Simulation summary

r2SCAN meta-GGA run on Ag2CdGeS2Se2 in Fmm2 finished: lowest optical phonon frequency at Γ (imaginary shown as negative) = 27.93 cm^-1, average lattice thermal conductivity at 300 K = 0.598 W/m-K, directionally averaged lattice thermal conductivity at 300 K without isotope scattering = 0.602 W/m-K